First-principles data

beta-SnSe, +1.5% biaxial strain in the (010) plane by rev-vdW-DF2 => first-shell Sn bond distance (max.) 3.068 Å, perpendicular strain ε⊥ along the (010) normal -0.316 %